| formula | symmetry | system | method | result |
|---|---|---|---|---|
| SrCu2O2 | I41/amd | +2% biaxial strain in the (110) plane | PBE+D4 | strain energy E_s 4.807 meV/atom; direction-averaged in-plane stress σ_ip (positive for tension) 2.541 GPa |
| CoPt2Al | R3m, No. 160 | - | PET-OMat-S (machine-learned potential) | lowest zone-center optical phonon frequency (negative if imaginary) 55.56 cm^-1 |